First-principles data

hexagonal manganese diboride in P6/mmm, Ti replacing Mn, 1 in every 8 substituted by revTPSS => N(E) within ~0.4 eV of E$_F$ 0.300 states/eV per atom, spin polarization ratio near the Fermi energy -14.47 %, total spin magnetic moment of the cell 2.749 μ_B, largest local spin magnetic moment μ$_{spin}$ 2.324 μ_B
Ca4SiGe in P4/mmm, (101) surface, 16.4 Å film by PBE0@PBE => theoretical bandgap energy 1.7 eV
L10 NiPt in P4/mmm, (110) surface, 9.5 Å film by DFT-PBEsol => N(E) within ~0.2 eV of E$_F$ 1.610 states/eV per atom, spin polarization ratio near the Fermi energy -48.13 %, largest local spin magnetic moment μ$_{spin}$ 0.749 μ_B
B20 cobalt monosilicide in P2$_1$3, neutral Co-on-Si antisite, 32-atom simulation cell by DFT-PBE (remark: doubtful: the moment doesn't fit the electron count, so bands are partly filled on this k-mesh) => total spin magnetic moment of the cell 4.408 μ_B, largest local spin magnetic moment μ$_{spin}$ 1.726 μ_B
full-Heusler Co$_2$MnSi(110) slab, d$_{slab}$ = 3.9 Å by DFT-PBEsol => nearest-neighbor distance averaged over all atoms 2.343 Å, z$_{max}$ − z$_{min}$ of the slab's atomic positions 2.307 Å, min. internuclear distance 2.328 Å
tetragonal PdNiGe in P4/nmm by DFT-PBE => N(E) within ~0.2 eV of E$_F$ 0.178 states/eV per atom
Ag in R-3m, (10-11) surface, 9.8 Å film by DFT-PBEsol => electron work function 4.5 eV [expt.: Ag (phase not stated): work function = 4.26 eV (relatively uncertain, photoemission)]
Sb3O7F in Cmmm by DFT (LDA) => E$_f$ -1.5 eV/atom
rhombohedral CoCuSi$_4$ in R$\bar{3}$m, Ge replacing Si (10-fold site), +4.5% (0001) biaxial strain ({111} of the parent cubic lattice), 1 out of 16 replaced by SCAN => N(E) within ~0.4 eV of E$_F$ 0.316 states/eV per atom
ordered Hf$_{0.5}$Ti$_{0.5}$GaAs in C2 by MACE-MPA-0 (machine-learned potential) => cell volume per atom 17 Å³ per atom
orthorhombic AgAuTe(100) slab in Cmcm, d$_{slab}$ = 6.6 Å by DFT-PBEsol => surface energy σ 0.3 J m-2
diamond cubic silicon(110) slab in Fd$\bar{3}$m, hydrogen-terminated film, 5.8 Å thick by DFT (LDA) => CBM depth below vacuum 3.6 eV